Computed values

Crystal, Case, Theory, Remark, Result
CH2CHCH* on Hf/N-terminated HfN(100), -, RPBE//rev-vdW-DF2, the same calculation in rev-vdW-DF2 missed its lab check, formation energy with CH4(g) and H2(g) as reference states 3.53 eV
oxygen vacancy in amorphous Ga–Zn–O (Ga:Zn = 1:1), "162-atom supercell, sample 3, E_F at the CBM, referenced to ½O2", HSE06 (relaxed in HSE06), a learned potential made the glass; not checked against measurements, "formation energy E^f[X^q] of the lowest-energy site, q = +2 3.25 eV; formation energy E^f[X^q] of the lowest-energy site, q = 0 2.84 eV"
the gas-phase silylation TaI5 + SiH2Cl2 → Ta(SiHCl2)I4 + HI, -, transition-state theory with Eckart tunneling on r2SCAN-D4//ωB97X-D3(BJ), not checked against measurements, log₁₀[k_∞(100 °C)/(cm³ molec⁻¹ s⁻¹)] -30.5; log₁₀[k_∞(200 °C)/(cm³ molec⁻¹ s⁻¹)] -27.4; log₁₀[k_∞(300 °C)/(cm³ molec⁻¹ s⁻¹)] -25.3; log₁₀[k_∞(400 °C)/(cm³ molec⁻¹ s⁻¹)] -23.8
the gas-phase dissociative ionization e⁻ + (CH2SiH3)2 → SiH3CH2CH2⁺ + SiH3 + 2 e⁻, "parent molecule: 1,4-disilabutane", PBE0-D3(BJ)//ωB97X-D3(BJ), not checked against measurements, thermochemical threshold at 0 K 10.45 eV
alpha-cobalt, "migration of the cobalt vacancy, path: a nearest-neighbour hop in the basal plane", PBEsol, the same calculation in RPBE missed its lab check, "lowest eigenvalue of the saddle-point elastic dipole tensor relative to the orientation-averaged ground state (positive for lattice expansion) -2.0 eV; intermediate principal component of the activation elastic dipole, saddle point minus orientation-averaged ground state (positive if it expands the crystal) 2.4 eV; max. principal value of the migration dipole tensor, transition state minus orientational average of the ground state (> 0 for expansion) 6.1 eV"
the gas-phase dissociative electron attachment e⁻ + GeH3Br → GeH2Br + H⁻, -, CCSD(T)//ωB97X-D3(BJ), not checked against measurements, thermochemical threshold at 0 K 2.80 eV
gas-phase dissociative electron attachment e⁻ + Hf(NH2)(NMe2)2 → Hf(NH2)(NMe2)⁻ + NMe2, -, ωB97M-V//ωB97X-D3(BJ), not checked against measurements, thermochemical threshold at 0 K 3.68 eV
interface between fcc Cu(111) and Os2Al3-type Ru2Al3(110), "bottom layer named first, 12:2 surface-cell coincidence, residual strain ≤ 2.6%, close-packed rows at 11° to those of the preceding crystal", PBEsol, the same calculation in r2SCAN missed its lab check; an idealized interface, work of adhesion between lower Cu and upper Ru2Al3 3.17 J/m2
"single W atom on free-standing monolayer 1H-MoSe2 with a V_MoSe3 vacancy complex (one Mo and three neighbouring Se, cut from the upper face)", -, HSE06+rVV10 on r2SCAN+rVV10 geometries, not checked against measurements; assumes that the spin changes freely; leaving the opening costs more, "ΔE‡ for downward passage through the sheet, relative to the landing site on the upper face 1.98 eV; E_b(bottom→top) through the sheet, referenced to the landing site 1.88 eV"
(0001) face of alpha-quartz SiO2 bearing 9.7 geminal silanols per square nanometer, "etch step (*O)Si(OH)3 + H2O(g) + NH3(g) → *OH + NH3(g) + Si(OH)4(g) (H2O breaking the last Si-O back bond, with NH3 as the proton's relay; once the site has reacted with 1 H2O), 1.44 nm² supercell", r2SCAN+rVV10, other bonds change too, ZPE correction to the reaction energy (separated reactants → separated products) 0.02 eV
"InGaZnO4 (amorphous, 6.9 surface OH per nm²)", "O atom (in CH4GaO; bonded to H and Ga, and to Ga of the surface) of the adsorbed product of the step O-GaMe2* + H2O → O-GaMe(OH)* + CH4 (earlier: GaMe3 binds at O-H and loses Me as CH4), adsorbed at a surface density of 0.86 × 10¹⁴ per cm²", r2SCAN ΔSCF on r2SCAN+rVV10 geometries, "its lab check passed, but had no case like this; one small patch, and a learned potential made the glass; the surface is metastable, as it has a lower form; the product may have lower forms", "O 1s XPS binding energy referred to the vacuum level of the surface before adsorption and calibrated to a single measured peak 537.67 eV; ΔBE(O 1s) vs. the substrate peak 3.13 eV; O 1s core-level shift excluding final-state screening, relative to the same line of the substrate 1.50 eV; core-hole screening contribution to the O 1s BE shift relative to the substrate signal 1.63 eV"
formation of [Cu(C2H7NO)(H2O)4]²⁺ from [Cu(H2O)6]²⁺ and C2H7NO with release of 2 H2O in aqueous solution, "ligand, in any protonation state: ethanolamine", PBE0-D3(BJ)/SMD//B3LYP-D4 with 12 explicit outer waters, the same calculation in ωB97M-V/SMD missed its lab check; the method's mean absolute error on like measurements is 2.2 log units, log10 of the association constant at 25 °C 8.8